Computed values

| Formula | Space group | Method | Remark | Formation energy [eV per atom] |
|---|---|---|---|---|
| HgMg3S2Se2 | Pmm2, orthorhombic | PET-OMAD-S (machine-learned potential) | - | -1.0 |
| Cu4TiSc3 | P4/mmm, tetragonal | r2SCAN | - | -0.2 |
| InCd2LiTe2Se2 | Fmm2, orthorhombic | LAK | doubtful: it includes the strain energy of another functional's geometry | -0.8 |
| Mo2HfSi2C5 | P3m1, trigonal | MACE-MPA-0 (machine-learned potential) | - | 0.1 |